Calculated properties

a-SiO2 slab with 4.1 surface OH per nm², MoCl5 adsorbed on a full inhibitor layer of 1,3-diisopropylimidazol-2-ylidene (bound by IiPr + H* → C9H17N2*; 0.7 per nm²), 1.45 nm² supercell
functional: transition-state theory on r²SCAN+rVV10
remark: not checked against measurements; one patch of a glass that a learned potential made; the slab has a lower form; with estimated vibrations
Arrhenius desorption activation energy of the intact molecule at 400 °C: 2.34 eV
log10 of the prefactor of molecular desorption in s⁻¹ at 400 °C: 19.0
250 °C rate constant for desorption as the intact molecule, as log10(k/s⁻¹): -3.5
400 °C rate constant for desorption as the intact molecule, as log10(k/s⁻¹): 1.5
550 °C rate constant for desorption as the intact molecule, as log10(k/s⁻¹): 4.7

amorphous Si3N4 with 4.3 NH2 and 4.3 NH per nm², trimethoxy(propyl)silane adsorbed, 1.16 nm² cell
functional: transition-state theory on optB88-vdW//r²SCAN+rVV10
remark: not checked against measurements; one patch of a glass that a learned potential made; the slab has a lower form
Arrhenius desorption activation energy of the intact molecule at 250 °C: 0.98 eV
150 °C rate constant for desorption as the intact molecule, as log10(k/s⁻¹): 7.8
250 °C rate constant for desorption as the intact molecule, as log10(k/s⁻¹): 10.1
350 °C rate constant for desorption as the intact molecule, as log10(k/s⁻¹): 11.6
450 °C rate constant for desorption as the intact molecule, as log10(k/s⁻¹): 12.7

clean W(110) surface, HfCl4 adsorbed on a full inhibitor layer of trimethoxy(phenyl)silane (bound by SiPh(OMe)3 → SiC9H13O3* + ½ H2; 1.3 per nm²), less one molecule per cell,, 1.48 nm² supercell
functional: transition-state theory on optB88-vdW//r²SCAN+rVV10
remark: not checked against measurements; with estimated vibrations
Arrhenius desorption activation energy of the intact molecule at 250 °C: 2.71 eV
150 °C rate constant for desorption as the intact molecule, as log10(k/s⁻¹): -13.9
250 °C rate constant for desorption as the intact molecule, as log10(k/s⁻¹): -7.8
350 °C rate constant for desorption as the intact molecule, as log10(k/s⁻¹): -3.6

clean Ru(0001) surface, tetrakis(dimethylamido)hafnium adsorbed on a full inhibitor layer of thiophene (bound by thiophene → C4H4S*; 2.5 per nm²), less one molecule per cell,, 1.57 nm² supercell
functional: transition-state theory on r²SCAN+rVV10
remark: not checked against measurements; with estimated vibrations
Arrhenius desorption activation energy of the intact molecule at 250 °C: 1.76 eV
log10 of the prefactor of molecular desorption in s⁻¹ at 250 °C: 23.6
150 °C rate constant for desorption as the intact molecule, as log10(k/s⁻¹): 2.6
250 °C rate constant for desorption as the intact molecule, as log10(k/s⁻¹): 6.7
350 °C rate constant for desorption as the intact molecule, as log10(k/s⁻¹): 9.4